First-principles data

When a 2D slab of MoSSe is calculated with HSE06@PBE, the ionization potential is 5.73 eV. When a sheet of Sb2Te3 is calculated with r²SCAN+D3(BJ), the ionization potential is 5.08 eV. We ran PBE on a 2D slab of WSSe (remark: doubtful) and found that its ionization potential is 5.76 eV. We ran PBE+rVV10L on a 2D slab of ZrHf3S8 and found that its ionization potential is 6.43 eV. We ran PBEsol on a sheet of Pb2SSe (+1.5% biaxial strain in its plane) (remark: doubtful) and found that its ionization potential is 4.59 eV. When a 2D slab of WMo3SSe7 is calculated with LAK (remark: doubtful), the ionization potential is 5.63 eV. We ran r2SCAN on a 2D slab of PtTe2 (uniaxial ε = +2.25% along the shortest lattice translation) and found that its ionization potential is 4.88 eV. We ran HSE06 on a 2D slab of InGaTe2 (remark: doubtful) and found that its ionization potential is 5.80 eV. When a 2D slab of MnBi2Se4 is calculated with LDA+U, the ionization potential is 5.60 eV. When a 2D slab of WSeTe (biaxial in-plane strain ε = +1%) is calculated with r²SCAN+rVV10 (remark: doubtful), the ionization potential is 5.53 eV. When a sheet of PbCl2 is calculated with r2SCAN, the ionization potential is 7.58 eV. When a sheet of Ti2N2FBr (+1% biaxial strain in its plane) is calculated with HSE06 (remark: doubtful), the ionization potential is 7.18 eV.